At the DFT (r2SCAN) level, Sr$_2$Ni$_3$CuGe$_2$ (P3m1, trigonal) shows a PDOS(E$_F$) of strontium 4d orbitals per eV per atom of Sr of 0.30, a PDOS(E$_F$) of nickel 3d orbitals per eV per atom of Ni of 0.61, a PDOS(E$_F$) of copper 3d orbitals per eV per atom of Cu of 0.12, a PDOS(E$_F$) of germanium 4s orbitals per eV per atom of Ge of 0.024 and a PDOS(E$_F$) of germanium 4p orbitals per eV per atom of Ge of 0.44. According to DFT (r2SCAN), La$_2$Rh$_4$Sn$_3$Bi (P-4m2, tetragonal) has a PDOS(E$_F$) of bismuth 6p orbitals per eV per atom of Bi of 0.23. According to DFT (r2SCAN), MoAl$_5$ (R-3c, rhombohedral) has a PDOS(E$_F$) of molybdenum 4d orbitals per eV per atom of Mo of 0.56 and a PDOS(E$_F$) of aluminum 3p orbitals per eV per atom of Al of 0.12. According to DFT (r2SCAN), TiRuRhZn (F-43m) has a PDOS(E$_F$) of titanium 3d orbitals per eV per atom of Ti of 0.77, a PDOS(E$_F$) of ruthenium 4d orbitals per eV per atom of Ru of 0.82, a PDOS(E$_F$) of rhodium 4d orbitals per eV per atom of Rh of 0.47 and a PDOS(E$_F$) of zinc 3d orbitals per eV per atom of Zn of 0.025. At the DFT (r2SCAN) level, Bi$_2$ZnF$_{11}$ (Ibam, orthorhombic) shows a PDOS(E$_F$) of bismuth 6s orbitals per eV per atom of Bi of 0.30, a PDOS(E$_F$) of bismuth 6p orbitals per eV per atom of Bi of 0.021, a PDOS(E$_F$) of zinc 3d orbitals per eV per atom of Zn of 0.027 and a PDOS(E$_F$) of fluorine 2p orbitals per eV per atom of F of 0.096. According to DFT (r2SCAN), UNi$_5$ (F-43m, cubic) has a PDOS(E$_F$) of uranium 6d orbitals per eV per atom of U of 0.22, a PDOS(E$_F$) of uranium 5f orbitals per eV per atom of U of 1.39 and a PDOS(E$_F$) of nickel 3d orbitals per eV per atom of Ni of 0.35. At the r2SCAN+rVV10 level, Ni$_2$MnSe$_3$ (P2$_1$/m, monoclinic) shows a PDOS(E$_F$) of nickel 3d orbitals per eV per atom of Ni of 0.76, a PDOS(E$_F$) of manganese 3d orbitals per eV per atom of Mn of 0.25 and a PDOS(E$_F$) of selenium 4p orbitals per eV per atom of Se of 0.41. According to r2SCAN+rVV10, Cs$_3$Y$_2$PaS$_6$ (C2/m, monoclinic) has a PDOS(E$_F$) of yttrium 4d orbitals per eV per atom of Y of 0.87, a PDOS(E$_F$) of protactinium 6d orbitals per eV per atom of Pa of 0.63, a PDOS(E$_F$) of protactinium 5f orbitals per eV per atom of Pa of 1.76 and a PDOS(E$_F$) of sulfur 3p orbitals per eV per atom of S of 0.052. According to DFT (r2SCAN), Cr$_5$Rh$_6$Zn (Immm, orthorhombic) has a PDOS(E$_F$) of chromium 3d orbitals per eV per atom of Cr of 0.92, a PDOS(E$_F$) of rhodium 4d orbitals per eV per atom of Rh of 0.70 and a PDOS(E$_F$) of zinc 3d orbitals per eV per atom of Zn of 0.025. According to DFT (r2SCAN), BaPd$_5$Ge$_3$ (Cmcm, orthorhombic) has a PDOS(E$_F$) of barium 5d orbitals per eV per atom of Ba of 0.37, a PDOS(E$_F$) of palladium 4d orbitals per eV per atom of Pd of 0.25, a PDOS(E$_F$) of germanium 4s orbitals per eV per atom of Ge of 0.060 and a PDOS(E$_F$) of germanium 4p orbitals per eV per atom of Ge of 0.48. According to DFT (r2SCAN), SrRu$_2$P$_2$ (I4/mmm, tetragonal) has a PDOS(E$_F$) of strontium 4d orbitals per eV per atom of Sr of 0.15, a PDOS(E$_F$) of ruthenium 4d orbitals per eV per atom of Ru of 0.41 and a PDOS(E$_F$) of phosphorus 3p orbitals per eV per atom of P of 0.21. According to DFT (r2SCAN), HfNb$_5$Mo$_6$ (Immm, orthorhombic) has a PDOS(E$_F$) of hafnium 5d orbitals per eV per atom of Hf of 0.66, a PDOS(E$_F$) of niobium 4d orbitals per eV per atom of Nb of 0.42 and a PDOS(E$_F$) of molybdenum 4d orbitals per eV per atom of Mo of 0.72. At the DFT (r2SCAN) level, PdPt$_2$Te$_4$ (C2/m, monoclinic) shows a PDOS(E$_F$) of palladium 4d orbitals per eV per atom of Pd of 0.22, a PDOS(E$_F$) of platinum 5d orbitals per eV per atom of Pt of 0.27, a PDOS(E$_F$) of tellurium 5s orbitals per eV per atom of Te of 0.035 and a PDOS(E$_F$) of tellurium 5p orbitals per eV per atom of Te of 0.36. At the DFT (r2SCAN) level, HfZr2N3 (Immm) shows a PDOS(E$_F$) of hafnium 5d orbitals per eV per atom of Hf of 0.37, a PDOS(E$_F$) of zirconium 4d orbitals per eV per atom of Zr of 0.56 and a PDOS(E$_F$) of nitrogen 2p orbitals per eV per atom of N of 0.11. At the DFT (r2SCAN) level, Sr$_3$In$_4$Al$_2$ (C2/m, monoclinic) shows a PDOS(E$_F$) of strontium 4d orbitals per eV per atom of Sr of 0.34, a PDOS(E$_F$) of indium 5s orbitals per eV per atom of In of 0.022, a PDOS(E$_F$) of indium 5p orbitals per eV per atom of In of 0.33 and a PDOS(E$_F$) of aluminum 3p orbitals per eV per atom of Al of 0.21. At the DFT (r2SCAN) level, Hf$_5$Ga$_3$B (P6$_3$/mcm, hexagonal) shows a PDOS(E$_F$) of hafnium 5d orbitals per eV per atom of Hf of 0.73, a PDOS(E$_F$) of gallium 4s orbitals per eV per atom of Ga of 0.016, a PDOS(E$_F$) of gallium 4p orbitals per eV per atom of Ga of 0.22 and a PDOS(E$_F$) of boron 2p orbitals per eV per atom of B of 0.17. According to DFT (r2SCAN), Ti$_3$V$_3$Pt$_2$ (Pmm2, orthorhombic) has a PDOS(E$_F$) of titanium 3d orbitals per eV per atom of Ti of 0.57, a PDOS(E$_F$) of vanadium 3d orbitals per eV per atom of V of 0.61 and a PDOS(E$_F$) of platinum 5d orbitals per eV per atom of Pt of 0.15. According to r2SCAN+rVV10, Ba$_2$Bi (I4/mmm, tetragonal) has a PDOS(E$_F$) of barium 5d orbitals per eV per atom of Ba of 0.51, a PDOS(E$_F$) of bismuth 6s orbitals per eV per atom of Bi of 0.006 and a PDOS(E$_F$) of bismuth 6p orbitals per eV per atom of Bi of 0.041. At the DFT (r2SCAN) level, Nb$_2$FeSi$_2$ (Immm, orthorhombic) shows a PDOS(E$_F$) of niobium 4d orbitals per eV per atom of Nb of 0.57, a PDOS(E$_F$) of iron 3d orbitals per eV per atom of Fe of 1.01 and a PDOS(E$_F$) of silicon 3p orbitals per eV per atom of Si of 0.073. At the DFT (r2SCAN) level, V$_4$MoAl (P4/mmm, tetragonal) shows a PDOS(E$_F$) of vanadium 3d orbitals per eV per atom of V of 0.50, a PDOS(E$_F$) of molybdenum 4d orbitals per eV per atom of Mo of 0.28 and a PDOS(E$_F$) of aluminum 3p orbitals per eV per atom of Al of 0.20. According to DFT (r2SCAN), La$_2$Pd$_3$ (Cmce, orthorhombic) has a PDOS(E$_F$) of lanthanum 5d orbitals per eV per atom of La of 0.81, a PDOS(E$_F$) of lanthanum 4f orbitals per eV per atom of La of 0.065 and a PDOS(E$_F$) of palladium 4d orbitals per eV per atom of Pd of 0.19. According to DFT (r2SCAN), Pt4AlSi (P4/mmm) has a PDOS(E$_F$) of platinum 5d orbitals per eV per atom of Pt of 0.081, a PDOS(E$_F$) of aluminum 3p orbitals per eV per atom of Al of 0.11 and a PDOS(E$_F$) of silicon 3p orbitals per eV per atom of Si of 0.16. According to DFT (r2SCAN), tetragonal NdCo2B2 (No. 139) has a PDOS(E$_F$) of neodymium 5d orbitals per eV per atom of Nd of 0.55, a PDOS(E$_F$) of cobalt 3d orbitals per eV per atom of Co of 0.41 and a PDOS(E$_F$) of boron 2p orbitals per eV per atom of B of 0.16. According to DFT (r2SCAN), Y$_2$Rh$_5$InAl$_2$ (P4/mbm, tetragonal) has a PDOS(E$_F$) of yttrium 4d orbitals per eV per atom of Y of 0.37, a PDOS(E$_F$) of rhodium 4d orbitals per eV per atom of Rh of 0.38, a PDOS(E$_F$) of indium 5s orbitals per eV per atom of In of 0.044, a PDOS(E$_F$) of indium 5p orbitals per eV per atom of In of 0.39 and a PDOS(E$_F$) of aluminum 3p orbitals per eV per atom of Al of 0.24.